Relaxed structures from a DFT study of a free-standing (011) film of 5 cation layers cut from polar orthorhombic (Pmn21) HfO2; indexed on a 3.4 × 5.1 × 3.8 Å cell, at -3% biaxial strain, bare, faces named by its polarization as cut

They can include metastable forms, forms that only their symmetry keeps from distorting, and reference structures, such as a clean host or a free molecule. Many lattices were held, and may come from another functional. Learned potentials proposed many of the starting structures, and made any amorphous part.

A bulk crystal (HfO2), relaxed in r2SCAN+rVV10 with the lattice of the film's plane held:
{"group": "Pm", "cell": {"a": 3.857, "b": 3.304, "c": 5.03, "beta": 92.82}, "sites": [["Hf", "1a", 0.0304, 0, 0.7335], ["Hf", "1b", 0.5305, 0.5, 0.2651], ["O", "1a", 0.3585, 0, 0.0656], ["O", "1a", 0.5233, 0, 0.5548], ["O", "1b", 0.0269, 0.5, 0.4469], ["O", "1b", 0.8524, 0.5, 0.9342]]}

A film (20 Hf and 40 O atoms), relaxed in r2SCAN+rVV10:
60
Lattice="6.6071 0 0 3.3035 6.1862 0 0 0 28.8" pbc="T T F"
O 3.344 5.827 7.017
O 6.567 5.828 7.017
O 4.956 3.128 7.077
O 1.653 3.04 7.24
Hf 4.955 0.716 7.645
Hf 1.653 0.832 8.046
Hf 3.329 3.896 8.026
Hf 6.584 3.895 8.027
O 6.5 1.724 8.549
O 3.412 1.724 8.55
O 4.957 5.128 8.927
O 8.258 5.233 8.894
O 3.271 3.682 10.166
O 6.642 3.681 10.168
O 1.653 1.109 10.34
O 4.955 1.046 10.613
Hf 8.26 5.037 10.949
Hf 4.957 4.941 10.966
Hf 3.293 1.873 11.307
Hf 6.618 1.87 11.311
O 3.352 5.848 11.719
O 6.561 5.845 11.729
O 4.954 3.203 12.124
O 8.261 3.208 12.123
O 3.301 1.681 13.404
O 6.61 1.682 13.406
O 4.949 5.275 13.811
O 8.266 5.295 13.772
Hf 1.653 3.036 14.186
Hf 4.954 3.038 14.203
Hf 3.303 6.091 14.615
Hf 6.608 6.089 14.597
O 3.297 3.832 15.028
O 6.614 3.852 14.989
O 1.649 1.259 15.394
O 4.959 1.259 15.397
O 3.302 5.918 16.677
O 6.609 5.923 16.676
O 5.002 3.282 17.071
O 8.211 3.28 17.08
Hf 1.641 1.071 17.489
Hf 4.966 1.068 17.495
Hf 6.606 4.186 17.835
Hf 3.303 4.089 17.851
O 3.304 1.895 18.186
O 6.607 1.832 18.459
O 4.922 5.446 18.632
O 8.292 5.444 18.634
O 3.305 3.894 19.907
O 6.606 3.999 19.874
O 4.848 1.217 20.248
O 1.759 1.217 20.251
Hf 6.606 2.109 20.753
Hf 4.979 5.233 20.772
Hf 8.235 5.23 20.774
Hf 3.305 2.224 21.155
O 3.303 6.088 21.56
O 6.607 6.001 21.723
O 4.996 3.298 21.783
O 8.22 3.3 21.783

A film (20 Hf and 40 O atoms), relaxed in r2SCAN+rVV10:
60
Lattice="6.6071 0 0 3.3035 6.1862 0 0 0 28.8" pbc="T T F"
O 3.337 5.832 7.016
O 6.561 5.83 7.018
O 4.95 3.132 7.076
O 1.644 3.045 7.237
Hf 4.949 0.72 7.645
Hf 1.644 0.835 8.046
Hf 3.322 3.898 8.026
Hf 6.577 3.899 8.026
O 3.403 1.729 8.545
O 6.493 1.727 8.55
O 4.948 5.132 8.928
O 8.253 5.236 8.893
O 3.264 3.684 10.168
O 6.634 3.685 10.169
O 1.647 1.114 10.342
O 4.947 1.051 10.613
Hf 8.252 5.041 10.948
Hf 4.95 4.944 10.967
Hf 3.285 1.876 11.311
Hf 6.611 1.874 11.312
O 6.554 5.848 11.732
O 3.344 5.852 11.719
O 4.948 3.207 12.128
O 8.253 3.213 12.126
O 3.294 1.685 13.408
O 6.604 1.685 13.408
O 4.942 5.279 13.813
O 8.259 5.299 13.776
Hf 1.646 3.04 14.189
Hf 4.947 3.042 14.207
Hf 3.296 6.096 14.618
Hf 6.601 6.092 14.6
O 3.29 3.835 15.032
O 6.607 3.856 14.992
O 1.642 1.263 15.398
O 4.952 1.264 15.399
O 3.296 5.922 16.68
O 6.602 5.927 16.679
O 4.996 3.286 17.073
O 8.205 3.282 17.083
Hf 1.635 1.074 17.493
Hf 4.96 1.071 17.497
Hf 6.6 4.19 17.837
Hf 3.298 4.093 17.853
O 3.298 1.899 18.189
O 6.6 1.836 18.463
O 4.916 5.449 18.634
O 8.287 5.448 18.636
O 3.299 3.898 19.908
O 6.601 4.003 19.876
O 1.754 1.22 20.251
O 4.842 1.22 20.251
Hf 6.602 2.111 20.754
Hf 4.974 5.235 20.775
Hf 8.229 5.235 20.775
Hf 3.299 2.227 21.156
O 3.298 6.091 21.562
O 6.602 6.003 21.725
O 4.99 3.302 21.784
O 8.214 3.303 21.783

A film (20 Hf and 40 O atoms), relaxed in r2SCAN+rVV10:
60
Lattice="6.6071 0 0 3.3035 6.1862 0 0 0 28.8" pbc="T T F"
O 3.341 5.73 7.021
O 6.563 5.727 7.023
O 4.953 3.025 7.081
O 1.648 2.939 7.244
Hf 4.953 0.618 7.649
Hf 3.325 3.794 8.032
Hf 6.58 3.796 8.031
Hf 1.648 0.732 8.052
O 3.408 1.624 8.554
O 6.496 1.623 8.559
O 4.95 5.027 8.931
O 8.258 5.132 8.896
O 3.267 3.581 10.172
O 6.639 3.583 10.17
O 1.649 1.006 10.344
O 4.953 0.943 10.617
Hf 4.952 4.84 10.971
Hf 8.256 4.936 10.952
Hf 3.29 1.769 11.314
Hf 6.616 1.772 11.307
O 3.347 5.744 11.733
O 6.557 5.747 11.724
O 4.954 3.101 12.127
O 8.255 3.106 12.126
O 3.299 1.58 13.408
O 6.608 1.579 13.405
O 4.96 5.17 13.81
O 8.251 5.191 13.771
Hf 1.649 2.932 14.188
Hf 4.954 2.934 14.206
Hf 3.301 5.985 14.595
Hf 6.607 5.987 14.613
O 3.295 3.749 14.991
O 6.612 3.729 15.03
O 1.653 1.153 15.393
O 4.951 1.153 15.396
O 3.301 5.818 16.674
O 6.608 5.813 16.675
O 1.699 3.172 17.077
O 4.908 3.175 17.067
Hf 1.662 0.963 17.488
Hf 4.944 0.96 17.493
Hf 6.607 3.982 17.848
Hf 3.304 4.079 17.83
O 6.606 1.789 18.184
O 3.303 1.726 18.457
O 4.989 5.337 18.629
O 8.224 5.336 18.63
O 6.606 3.787 19.904
O 3.305 3.891 19.869
O 1.545 1.108 20.247
O 5.064 1.109 20.243
Hf 3.305 2 20.749
Hf 4.931 5.124 20.769
Hf 8.283 5.122 20.77
Hf 6.607 2.115 21.15
O 6.608 5.979 21.557
O 3.303 5.892 21.719
O 4.915 3.189 21.779
O 8.299 3.191 21.778

A film (20 Hf and 40 O atoms), relaxed in r2SCAN+rVV10:
60
Lattice="6.6071 0 0 3.3035 6.1862 0 0 0 29.4" pbc="T T F"
O 5.337 4.153 7.005
O 0.262 0.454 7.421
O 8.339 3.54 7.376
O 3.375 0.273 7.721
Hf 3.617 4.54 7.889
Hf 1.901 1.681 8.232
Hf 5.144 1.091 8.438
Hf 6.712 4.486 8.382
O 3.77 2.597 8.498
O 6.605 2.431 9.022
O 8.626 5.389 9.168
O 4.899 5.07 9.406
O 2.054 1.682 10.252
O 4.867 1.255 10.575
O 6.906 4.276 10.681
Hf 6.79 2.198 11.134
O 3.182 4.034 11.24
Hf 8.409 5.506 11.425
Hf 5.013 4.965 11.46
O 0.339 0.266 11.65
Hf 3.358 2.136 11.814
O 3.182 0.043 12.237
O 5.264 3.044 12.342
O 1.487 2.608 12.672
O 8.544 5.526 13.486
O 4.749 5.076 13.82
O 3.533 1.905 13.93
Hf 6.671 5.988 14.361
O 6.36 1.678 14.488
Hf 1.595 2.578 14.725
Hf 5.008 3.179 14.675
O 6.85 4.079 14.912
Hf 3.235 5.956 15.038
O 3.07 3.852 15.47
O 1.854 0.681 15.58
O 4.666 0.231 15.914
O 5.116 3.15 16.728
O 7.947 2.713 17.057
O 3.421 5.714 17.163
Hf 3.245 3.621 17.586
O 6.264 5.491 17.75
Hf 1.59 0.792 17.94
Hf 4.801 0.251 17.975
O 3.422 1.723 18.159
Hf 6.42 3.559 18.266
O 6.305 1.481 18.719
O 8.343 4.502 18.825
O 4.549 4.075 19.148
O 1.705 0.688 19.994
O 4.585 0.368 20.231
O 6.605 3.326 20.378
O 2.833 3.16 20.902
Hf 6.498 1.271 21.018
Hf 8.067 4.666 20.962
Hf 4.702 4.076 21.168
Hf 2.986 1.217 21.511
O 3.228 5.484 21.679
O 4.871 2.217 22.024
O 6.341 5.303 21.978
O 1.266 1.604 22.395
